Calculated properties

Interstitial Ar in PtAl2 (space group Fm-3m) (Ar takes a site of Pt and pushes that atom out, under 1 bar of Ar, if no compound forms) was studied in r²SCAN (remark: not checked against measurements; the lowest interstitial has a host atom off its site, which may take a high barrier to reach; in the undisturbed crystal it would dissolve less, bind to vacancies much more strongly and perhaps move faster), where its log10 of the solubility in Ar atoms per host atom (100 °C) equals -69.6, its log10 of the solubility in Ar atoms per host atom (400 °C) equals -41.1 and its log10 of the solubility in Ar atoms per host atom (800 °C) equals -27.9. Within PBEsol on rescaled r2SCAN geometries, interstitial Ar in RhAl (space group Pm-3m) (under 1 bar of Ar, if no compound forms) (remark: not checked against measurements; the small cell strains the interstitial, raising its energy) is found to have a log10 of the solubility in Ar atoms per host atom (100 °C) of -176.8, a log10 of the solubility in Ar atoms per host atom (400 °C) of -100.8 and a log10 of the solubility in Ar atoms per host atom (800 °C) of -65.6.